Computed values

amorphous phase of GeO$_{2}$, one NH3 molecule, at one cell's bottleneck, in a ring of 11 Ge and 11 O atoms, centred 2.21 Å from the nearest atom of the undisturbed glass, closest contact H to O 1.84 Å | r2SCAN+rVV10 (remark: a learned potential made the glass; a lower path may be missing) | length of the hop over the barrier 2.4 Å | largest net move of an atom of the glass in the hop over the barrier 0.6 Å | barrier of that single hop from its shallower side (at coarser settings) 0.38 eV | barrier of that single hop from its deeper side (at coarser settings) 0.44 eV
amorphous Hf2Si2O5N2, one H2O molecule, at one cell's bottleneck, in a ring of 2 Hf, 4 Si, 1 N and 5 O atoms, centred 1.72 Å from the nearest atom of the undisturbed glass, closest contact H to O 1.38 Å | r2SCAN+rVV10 (remark: a learned potential made the glass; for the intact gas, which may also react with the glass) | length of the hop over the barrier 3.4 Å | largest net move of an atom of the glass in the hop over the barrier 0.6 Å | barrier of that single hop from its shallower side (at coarser settings) 0.41 eV | barrier of that single hop from its deeper side (at coarser settings) 1.83 eV
amorphous SiO$_{2}$ (OH/Si = 1/6, modeled as Si$_{36}$O$_{75}$H$_{6}$), one Cl2 molecule, at one cell's bottleneck, in a ring of 10 Si and 10 O atoms, centred 1.65 Å from the nearest atom of the undisturbed glass, closest contact Cl to H 2.58 Å | r2SCAN+rVV10 (remark: the glass is a bond-switching model) | length of the hop over the barrier 8.0 Å | largest net move of an atom of the glass in the hop over the barrier 0.3 Å | barrier of that single hop from its shallower side (at coarser settings) 1.37 eV | barrier of that single hop from its deeper side (at coarser settings) 1.52 eV
amorphous phase of Si$_{4}$O$_{5}$N$_{2}$, one NH3 molecule, at one cell's bottleneck, in a ring of 7 Si, 3 N and 4 O atoms, centred 1.95 Å from the nearest atom of the undisturbed glass, closest contact H to O 2.32 Å | r2SCAN+rVV10 (remark: a learned potential made the glass) | length of the hop over the barrier 2.2 Å | largest net move of an atom of the glass in the hop over the barrier 0.7 Å | barrier of that single hop from its shallower side (at coarser settings) 0.35 eV | barrier of that single hop from its deeper side (at coarser settings) 0.37 eV
amorphous phase of GeSe$_{2}$, one triplet O2 molecule, diffusion bottleneck in a single cell, its center 2.12 Å from the closest atom of the guest-free glass, closest contact d(O–Se) = 2.76 Å | r2SCAN+rVV10 (remark: a learned potential made the glass; the search can miss sites where the gas takes an electron or reacts; the top is approximate, as no saddle converged) | length of the hop over the barrier 2.3 Å | largest net move of an atom of the glass in the hop over the barrier 0.8 Å | barrier of that single hop from its shallower side (at coarser settings) 0.02 eV | barrier of that single hop from its deeper side (at coarser settings) 0.07 eV
amorphous phase of AlN, one Ar atom, at one cell's bottleneck, in a ring of 6 Al and 6 N atoms, centred 1.68 Å from the nearest atom of the undisturbed glass, closest contact Ar to N 2.36 Å | r2SCAN+rVV10 (remark: a learned potential made the glass; bonds of the glass change; a lower path may be missing) | length of the hop over the barrier 2.0 Å | largest net move of an atom of the glass in the hop over the barrier 1.2 Å | barrier of that single hop from its shallower side (at coarser settings) 1.10 eV | barrier of that single hop from its deeper side (at coarser settings) 1.18 eV
amorphous Sc2O3, one N2 molecule, at one cell's bottleneck, in a ring of 4 Sc and 4 O atoms, centred 1.6 Å from the nearest atom of the undisturbed glass, closest contact N to O 2.10 Å | r2SCAN+rVV10 (remark: a learned potential made the glass; bonds of the glass change; for the intact gas, which may also react with the glass; a lower path may be missing) | length of the hop over the barrier 3.7 Å | largest net move of an atom of the glass in the hop over the barrier 0.9 Å | barrier of that single hop from its shallower side (at coarser settings) 1.37 eV | barrier of that single hop from its deeper side (at coarser settings) 2.40 eV
amorphous phase of Ga$_{2}$O$_{3}$, one Ar atom, at one cell's bottleneck, in a ring of 5 Ga and 5 O atoms, centred 1.12 Å from the nearest atom of the undisturbed glass, closest contact Ar to O 2.57 Å | r2SCAN+rVV10 (remark: a learned potential made the glass; bonds of the glass change; a lower path may be missing) | length of the hop over the barrier 3.7 Å | largest net move of an atom of the glass in the hop over the barrier 1.0 Å | barrier of that single hop from its shallower side (at coarser settings) 1.15 eV | barrier of that single hop from its deeper side (at coarser settings) 2.60 eV
amorphous phase of InGaZnO$_{4}$, one N2 molecule, diffusion bottleneck in a single cell, its center 0.66 Å from the closest atom of the guest-free glass, closest contact d(N–Zn) = 2.24 Å | r2SCAN+rVV10 (remark: a learned potential made the glass; bonds of the glass change; one of the path's saddles is unconfirmed, so the barrier may be too low; a lower path may be missing) | length of the hop over the barrier 0.8 Å | largest net move of an atom of the glass in the hop over the barrier 2.4 Å | barrier of that single hop from its shallower side (at coarser settings) 0.66 eV | barrier of that single hop from its deeper side (at coarser settings) 1.27 eV
amorphous MgSiO3, one H2O molecule, at one cell's bottleneck, in a ring of 2 Mg, 5 Si and 7 O atoms, centred 1.75 Å from the nearest atom of the undisturbed glass, closest contact H to O 1.85 Å | r2SCAN+rVV10 (remark: a learned potential made the glass; for the intact gas, which may also react with the glass; one of the path's saddles is unconfirmed, so the barrier may be too low; a lower path may be missing) | length of the hop over the barrier 2.1 Å | largest net move of an atom of the glass in the hop over the barrier 0.3 Å | barrier of that single hop from its shallower side (at coarser settings) 0.33 eV | barrier of that single hop from its deeper side (at coarser settings) 1.00 eV
amorphous SiO2 of ordinary density, built by bond switching, one Cl2 molecule, at one cell's bottleneck, in a ring of 8 Si and 8 O atoms, centred 2.41 Å from the nearest atom of the undisturbed glass, closest contact Cl to O 2.65 Å | r2SCAN+rVV10 (remark: the glass is a bond-switching model) | length of the hop over the barrier 3.3 Å | largest net move of an atom of the glass in the hop over the barrier 0.5 Å | barrier of that single hop from its shallower side (at coarser settings) 0.28 eV | barrier of that single hop from its deeper side (at coarser settings) 0.96 eV